Calculated properties

rhombohedral AlBN2 (R3m)
functional: PBEsol+D3(BJ)
calculated direct gap E_g,dir: 3.891 eV

cubic titanium(110) slab (Fm-3m), 17.2 Å thick
functional: DFT-PBEsol
mean nearest-neighbour distance: 2.806 Å
film thickness (nucleus to nucleus): 15.50 Å
minimum distance between any two atoms: 2.733 Å

PbHg2Zn3Se6 (Cm), In substituting for Hg (4-fold site), 1 in 6
functional: DFT-PBE
lattice parameter a: 15.32 Å
cell parameter along the b axis: 4.181 Å
c: 11.29 Å
average distance from the dopant site to its 4 nearest neighbors: 2.692 Å
ΔV/V (per-atom volumes): 0.800 %

tetragonal BaCdFSb(100) slab (P4/nmm), 9.3 Å thick
functional: rev-vdW-DF2
remark: doubtful: it includes the strain energy of another functional's geometry
surface energy σ: 0.61 J m⁻²

Fe2Co3Ni3 (P-4m2)
functional: SevenNet-l3i5 (machine-learned potential)
C44: 144.8 GPa

MoWS4 (P-3m1)
functional: PBE+D3(BJ)
lattice parameter a: 3.151 Å
c: 24.20 Å

rhombohedral BiFeO3 (R3c)
functional: DFT-PBE
lattice parameter a: 5.621 Å
c: 14.04 Å
experiment: a = 5.563, c = 13.829 Å (rhombohedral, ceramic, X-ray diffraction)

Li6VBr4Cl4 (I4/mmm)
functional: DFT-PBE
max. atomic spin moment m_s: 2.543 Bohr magnetons

TaC (F-43m), (110) surface, 10.1 Å film
functional: DFT (LDA)
DOS near E_F (about ±0.2 eV): 0.436 states/eV per atom

monoclinic GeSi3 (C2/m)
functional: HSE06@PBE
calculated E_gap: 1.09 eV

rhombohedral B2MgO6Ti (R-3), magnesium-site indium, site fraction 1/4
functional: DFT-PBE
calculated largest energy gap near the Fermi level: 2.687 eV
calculated E_gap (HOMO-LUMO): 0.000 eV

rhombohedral dibismuth triselenide (R-3m), 2D sheet, 3-layer-thick film
functional: HSE03
ionization potential (IP): 5.77 eV

hcp gold (P6_3/mmc), neutral boron interstitial, 36-atom host supercell, chemical potentials taken from the elemental phases
functional: DFT-PBE
remark: doubtful
formation energy E_f: 1.44 eV

monoclinic GST225(010) slab (Cm), 9.2 Å thick
functional: DFT-PBE
surface energy σ: 0.17 J m⁻²

LaGaAl, (100) film, about 13 Å thick (on the ordered crystal's own axes)
functional: LDA (VWN)
DOS near E_F (about ±0.2 eV): 0.968 states/eV per atom

cubic trimagnesium diphosphide(111) slab (Pn-3m), 6.9 Å thick
functional: HSE06@PBE
calculated E_gap: 2.11 eV
experiment: bulk Mg3P2 (Ia-3): band gap = 1.6 eV (approximate value)